Simulation summary

Crystal	Symmetry	Case	Method	Remark	Result	lab value
ScHf2Pt2	P4/mbm	-	r²SCAN	-	lattice constant a 7.570 Å; lattice constant c 3.401 Å	-
MgSn2	P-62m	Au on the Mg site (AuMg), sublattice concentration 1/12	GGA-PBEsol	-	lattice constant a 5.799 Å; mean distance from the doped site to its 12 nearest neighbours 3.215 Å; change in volume per atom -0.338 %	-
CaYAgS3	P21/m	-	HSE	-	lattice constant a 7.374 Å; lattice constant b 3.940 Å; lattice constant c 9.551 Å; density 4.132 g/cm³; mean distance to the nearest neighbour 2.647 Å; β of the conventional cell 105.3 °	-
CsCl-type ScIr	-	-	r²SCAN	-	lattice constant a 3.212 Å	a = 3.205 Å (CsCl type)
Hf15Te11Br	Cm	-	r²SCAN	-	lattice constant a 15.17 Å; lattice constant b 11.25 Å; lattice constant c 10.71 Å	-
AlB2-type ScB2	P6/mmm	Mn substituting for Sc, 1 in 8	r²SCAN	-	lattice constant a 3.118 Å; lattice constant c 3.490 Å; mean distance from the doped site to its 12 nearest neighbours 2.488 Å; change in volume per atom -2.538 %	-
ZrIrPt2	P4/mmm	Nb on the Zr site (NbZr), sublattice concentration 1/8	r²SCAN	-	lattice constant a 3.961 Å; lattice constant c 4.047 Å; mean distance from the doped site to its 12 nearest neighbours 2.788 Å; change in volume per atom -0.446 %	-
Rb2Cd5As4	Cmcm	In on the Cd site (InCd) (site 3 of 3), sublattice concentration 1/20	r²SCAN	-	lattice constant a 12.53 Å; lattice constant b 7.690 Å; lattice constant c 12.57 Å; mean distance from the doped site to its 4 nearest neighbours 2.729 Å; change in volume per atom 0.870 %	-
MgNi2P2	I4/mmm	-	r²SCAN	-	lattice constant a 3.816 Å; lattice constant c 9.000 Å; density 5.162 g/cm³; mean distance to the nearest neighbour 2.345 Å; shortest distance between two atoms 2.174 Å	-
Ti5VC3	Cmmm	W on the vanadium site (W_{V}), sublattice concentration 1/4	r²SCAN	-	lattice constant a 7.109 Å; lattice constant b 20.93 Å; lattice constant c 3.096 Å; mean distance from the doped site to its 3 nearest neighbours 2.097 Å; change in volume per atom 0.388 %	-
ScCd3InO6	R3m	Zn substituting for In, 1 in 4	r²SCAN	-	lattice constant a 3.479 Å; lattice constant c 45.67 Å; mean distance from the doped site to its 6 nearest neighbours 2.231 Å; change in volume per atom -0.845 %	-
Al3NPAs	P1	C substituting for P (site 2 of 2), 1 in 8	r²SCAN	-	lattice constant a 3.565 Å; lattice constant b 5.914 Å; lattice constant c 9.738 Å; mean distance from the doped site to its 4 nearest neighbours 1.980 Å; change in volume per atom -2.714 %	-
brookite (titanium(IV) oxide)	-	-	r²SCAN	-	lattice constant a 5.151 Å; lattice constant b 9.195 Å; lattice constant c 5.458 Å; density 4.104 g/cm³; mean distance to the nearest neighbour 1.889 Å; shortest distance between two atoms 1.871 Å	a = 9.19 Å (oP24, on the paper's own axes), density = 4.133 g/cm³ (brookite, 298 K, calculated from X-ray cell)
TiV4Mo3	P4/mmm	-	r²SCAN	-	lattice constant a 4.331 Å; lattice constant c 6.158 Å	-
PuNi5	P6/mmm	Au on the Ni site (AuNi) (6-fold site), sublattice concentration 1/30	GGA-PBEsol	-	lattice constant a 4.835 Å; lattice constant c 3.922 Å; mean distance from the doped site to its 6 nearest neighbours 2.499 Å; change in volume per atom 1.943 %	-
LaAu5	P6/mmm	Ta on the La site (TaLa), sublattice concentration 1/6	r²SCAN	-	lattice constant a 5.558 Å; lattice constant c 4.661 Å; mean distance from the doped site to its 6 nearest neighbours 2.861 Å; change in volume per atom -1.498 %	-
RbTaP2O8	C2/m	F on the O site (FO) (site 2 of 3), sublattice concentration 1/24	r²SCAN	-	lattice constant a 8.708 Å; lattice constant b 5.299 Å; lattice constant c 8.292 Å; mean distance from the doped site to its nearest neighbour 1.559 Å; change in volume per atom 0.393 %	-
CdI2-type silicon(IV) sulfide	P-3m1	Nb on the Si site (NbSi), dopant: Nb, 11.1%	r2SCAN+D3(BJ)	-	lattice constant a 3.315 Å; lattice constant c 5.848 Å; mean distance from the doped site to its 6 nearest neighbours 2.452 Å; change in volume per atom 2.435 %	-
LaRh2Cu4	I4/mmm	Zr on the La site (ZrLa), sublattice concentration 1/4	r²SCAN	-	lattice constant a 6.343 Å; lattice constant c 5.153 Å; mean distance from the doped site to its 20 nearest neighbours 3.110 Å; change in volume per atom -2.217 %	-
Sr5Bi3O	Fmmm	-	GGA-PBEsol	doubtful: the cell's symmetry or starting geometry may have kept it from a lower structure	lattice constant a 12.36 Å; lattice constant b 12.40 Å; lattice constant c 15.25 Å	-
PdNi7	P4/mmm	Cu on the Ni site (CuNi) (site 2 of 4), dopant: Cu, 3.57%	GGA-PBEsol	-	lattice constant a 2.518 Å; lattice constant c 13.88 Å; mean distance from the doped site to its 12 nearest neighbours 2.477 Å; change in volume per atom 0.223 %	-
ordered AuIn0.5Al1.5	P-4m2	Mg on the In site (MgIn), sublattice concentration 1/4	r²SCAN	-	lattice constant a 4.338 Å; lattice constant c 6.153 Å; mean distance from the doped site to its 10 nearest neighbours 2.907 Å; change in volume per atom -0.660 %	-
TiMo4S8Se2	-	Re on the Mo site (ReMo) (site 2 of 4) in a sheet, sublattice concentration 1/8	GGA-PBEsol	-	lattice constant a 3.179 Å; lattice constant b 13.95 Å; height between the outermost atoms 3.313 Å; mean distance from the doped site to its 6 nearest neighbours 2.376 Å; change in area per atom -0.341 %	-
cubic perovskite strontium metasilicate	-	Rb on the Sr site (RbSr), sublattice concentration 1/8	r²SCAN	-	lattice constant a 3.667 Å; mean distance from the doped site to its 12 nearest neighbours 2.646 Å; change in volume per atom 0.749 %	-